Simulation summary

crystal, case, functional, remark, "integrated IR absorption intensity per cell, polarised along the surface normal [km/mol]"
"hydroxylated α-cristobalite SiO2(101) (single silanols, 4.9 OH/nm²)", "band of the Mo-O stretch of O bonded to Mo and Si (mixed with the Si-O stretch of O bonded to Mo and Si; one mode per cell) at the reacting site before the step O-MoCl4* + H2S → O-MoCl3(SH)* + HCl (earlier: MoCl5 binds at O-H and loses Cl as HCl), cell covering 1.6 square nanometres", rev-vdW-DF2, not checked against measurements, 400